DFT results

Formula	Space group	Method	Remark	Formation energy [eV/atom]
Sc2TiGaC	P4/mmm	SCAN	doubtful: it includes the strain energy of another functional's geometry	-0.75